Computed values

[r²SCAN+SOC] ZnSnBi2 (I-42d), (110) surface, 6.9 Å film (remark: doubtful: it includes the strain energy of another functional's geometry): surface formation energy = 0.39 J/m2